Computed values

Within r2SCAN meta-GGA, MnNiGa (I4mm) (remark: doubtful) is found to have a shear modulus (VRH average) of 47.23 GPa, an aggregate Young's modulus Y (VRH) of 125.6 GPa, an elastic tensor component C11 of 190.5 GPa, an elastic tensor component C12 of 73.23 GPa, an elastic tensor component C13 of 114.7 GPa and an elastic tensor component C33 of 126.8 GPa.